First-principles data

compound  symmetry  theory  density [g/cm^3]  atomisation energy per atom [eV/atom]  electronic density of states at the Fermi level N(EF) [per eV per atom]  experimental value
FeS  Imm2  r²SCAN+rVV10  4.98  4.46  0.23  FeS (NiAs type, P63/mmc): cohesive energy 4.14 eV per atom; FeS (troilite, P-62c): density 4.7 g/cm³ (specific gravity of mineral)